DFT results

At the DFT (LDA) level, rhombohedral Mg$_{2}$SeTe (R3m, No. 160) shows a volume of 29 Å^3/atom.
At the PET-MAD-S 1.6 (machine-learned potential) level, monoclinic ZnCd$_{2}$BeSe$_{4}$ (Pm, No. 6) (under biaxial strain of +0.75% in the (100) plane) shows a volume of 24 Å^3/atom.